PtCu6 intermetallic [R-3], (10-11)-oriented surface, 12.9 Å film | MS0 | computed band gap Eg 0.00 eV
hafnium tantalum selenide Hf2TaSe6 [R-3] | r²SCAN+rVV10 | density of states within about 0.2 eV of the Fermi energy 0.403 states/eV per atom
KHS [R3m], (11-20)-oriented surface, 7.4 Å film | DFT-r2SCAN | EA 1.32 eV
In4Al3N7 [I-4m2] | r²SCAN+rVV10 | computed widest gap in the density of states around EF 1.142 eV | computed HOMO-LUMO gap 1.142 eV
NiC4N6 [P42/mnm], Sb_Ni, 1 in 4 | DFT-PBEsol | computed HOMO-LUMO gap 0.000 eV
Fr2KAgF6 [Fm-3m], neutral O interstitial, 30-atom cell, from the pure elements | DFT-PBEsol (remark: doubtful: the cell isn't fully relaxed) | formation energy 3.55 eV
AuAg3 [C2/m], neutral Ag vacancy (next to 8 Ag and 4 Au), 36-atom cell, Ag-rich | DFT-r2SCAN | formation energy 0.80 eV
MgZrAg intermetallic [P4/nmm] | EAM (force field) (remark: doubtful: it relaxed to a cell whose proportions differ from the given one's by over 8%) | modulus of rigidity (Hill average) 18.49 GPa | E_VRH 50.90 GPa | elastic constant C11 73.21 GPa | elastic constant C12 69.63 GPa | elastic constant C13 65.97 GPa | elastic constant C33 69.64 GPa
ZnInPS [R3m], (11-20)-oriented surface, 8.0 Å film | DFT-HSE06 | computed band gap Eg 2.58 eV
tantalum nickel silicide TaNi9Si2 [P4/mmm], neutral Si_Ni (site 3 of 4), 48-atom cell | DFT-PBEsol | density of states within about 0.4 eV of the Fermi energy 0.554 states/eV per atom
Sn3TeSe8, P substituting for Se (next to 3 Sn) in a sheet, 1 in 24 | DFT (LDA) | computed widest gap in the density of states around EF 0.398 eV | computed HOMO-LUMO gap 0.000 eV
Ta2Zn3Al3 intermetallic [Pmmm], neutral V_Zn (next to 4 Al, 4 Ta and 4 Zn), 32-atom cell, from the pure elements | r²SCAN+rVV10 (remark: doubtful: it includes the strain energy of another functional's geometry) | formation energy 1.43 eV